DFT (r2SCAN) run on Mg10N in #164 finished: r2SCAN square-wire resistivity ρ (w = 8 nm, T = 300 K) = 16.3 μΩ·cm
DFT (r2SCAN) run on MgHfB4 in #191 finished: r2SCAN square-wire resistivity ρ (w = 8 nm, T = 300 K) = 22.0 μΩ·cm
DFT (r2SCAN) run on Ca3Al2Ge2 in Immm finished: r2SCAN square-wire resistivity ρ (w = 8 nm, T = 300 K) = 51.4 μΩ·cm
DFT (r2SCAN) run on Ti2V4C5 in C2/m finished: r2SCAN square-wire resistivity ρ (w = 8 nm, T = 300 K) = 45.9 μΩ·cm
DFT (r2SCAN) run on DyGaSb2 in #20 finished: r2SCAN square-wire resistivity ρ (w = 8 nm, T = 300 K) = 53.1 μΩ·cm
DFT (r2SCAN) run on TiBeSi in #194 finished: r2SCAN square-wire resistivity ρ (w = 8 nm, T = 300 K) = 29.0 μΩ·cm
DFT (r2SCAN) run on zirconium nitride in #194 finished: r2SCAN square-wire resistivity ρ (w = 8 nm, T = 300 K) = 42.7 μΩ·cm
DFT (r2SCAN) run on dicalcium nitride in #166 finished: r2SCAN square-wire resistivity ρ (w = 8 nm, T = 300 K) = 26.2 μΩ·cm, electron–phonon resistivity ρe-ph at room temperature times mass density = 21.4 μΩ cm g/cm³
DFT (r2SCAN) run on fluorite-type LaH2 in Fm-3m finished: r2SCAN square-wire resistivity ρ (w = 8 nm, T = 300 K) = 37.2 μΩ·cm
DFT (r2SCAN) run on DyRhGa5 in #123 finished: r2SCAN square-wire resistivity ρ (w = 8 nm, T = 300 K) = 27.9 μΩ·cm
DFT (r2SCAN) run on Ac4AsS3 in #139 finished: r2SCAN square-wire resistivity ρ (w = 8 nm, T = 300 K) = 35.5 μΩ·cm
DFT (r2SCAN) run on PdPtHg2 in #139 finished: r2SCAN square-wire resistivity ρ (w = 8 nm, T = 300 K) = 13.3 μΩ·cm
DFT (r2SCAN) run on Rb3Zn4As4Br in #123 finished: r2SCAN square-wire resistivity ρ (w = 8 nm, T = 300 K) = 31.0 μΩ·cm
DFT (r2SCAN) run on Sc3HfN4 in #221 finished: r2SCAN square-wire resistivity ρ (w = 8 nm, T = 300 K) = 24.5 μΩ·cm
DFT (r2SCAN) run on SrPd4Cu5Zn4 in #140 finished: r2SCAN square-wire resistivity ρ (w = 8 nm, T = 300 K) = 19.2 μΩ·cm
DFT (r2SCAN) run on Li2Zr3N4 in #166 finished: r2SCAN square-wire resistivity ρ (w = 8 nm, T = 300 K) = 68.8 μΩ·cm
DFT (r2SCAN) run on Zr7B10S2 in #164 finished: r2SCAN square-wire resistivity ρ (w = 8 nm, T = 300 K) = 28.1 μΩ·cm
DFT (r2SCAN) run on ScHf4Ag2B8 in #156 finished: r2SCAN square-wire resistivity ρ (w = 8 nm, T = 300 K) = 43.7 μΩ·cm
DFT (r2SCAN) run on Li2Pd4As in P4/mmm finished: r2SCAN square-wire resistivity ρ (w = 8 nm, T = 300 K) = 41.7 μΩ·cm
DFT (r2SCAN) run on Li2MgGa in #216 finished: r2SCAN square-wire resistivity ρ (w = 8 nm, T = 300 K) = 22.8 μΩ·cm, electron–phonon resistivity ρe-ph at room temperature times mass density = 23.6 μΩ cm g/cm³
DFT (r2SCAN) run on YMg3Hf12C4N12 in #229 finished: r2SCAN square-wire resistivity ρ (w = 8 nm, T = 300 K) = 32.9 μΩ·cm
DFT (r2SCAN) run on HfBeC in #194 finished: r2SCAN square-wire resistivity ρ (w = 8 nm, T = 300 K) = 27.8 μΩ·cm
DFT (r2SCAN) run on ScHf2N3 in #71 finished: r2SCAN square-wire resistivity ρ (w = 8 nm, T = 300 K) = 19.2 μΩ·cm
DFT (r2SCAN) run on LiCuAs in #216 finished: r2SCAN square-wire resistivity ρ (w = 8 nm, T = 300 K) = 20.1 μΩ·cm
DFT (r2SCAN) run on Ni3Be2Si2 in #160 finished: r2SCAN square-wire resistivity ρ (w = 8 nm, T = 300 K) = 18.6 μΩ·cm
DFT (r2SCAN) run on Ni3PtZn4 in #47 finished: r2SCAN square-wire resistivity ρ (w = 8 nm, T = 300 K) = 10.3 μΩ·cm
DFT (r2SCAN) run on MgAu4Zn3 in #123 finished: r2SCAN square-wire resistivity ρ (w = 8 nm, T = 300 K) = 21.2 μΩ·cm
DFT (r2SCAN) run on ZrBeBC in P-3m1 finished: r2SCAN square-wire resistivity ρ (w = 8 nm, T = 300 K) = 51.2 μΩ·cm
DFT (r2SCAN) run on Ni3CuBe4 in Im-3m finished: r2SCAN square-wire resistivity ρ (w = 8 nm, T = 300 K) = 18.1 μΩ·cm
DFT (r2SCAN) run on ErNi2P2 in I4/mmm finished: r2SCAN square-wire resistivity ρ (w = 8 nm, T = 300 K) = 26.2 μΩ·cm
DFT (r2SCAN) run on Hf2O in #164 finished: r2SCAN square-wire resistivity ρ (w = 8 nm, T = 300 K) = 25.6 μΩ·cm
DFT (r2SCAN) run on Y2PaRu2 in #15 finished: r2SCAN square-wire resistivity ρ (w = 8 nm, T = 300 K) = 279.2 μΩ·cm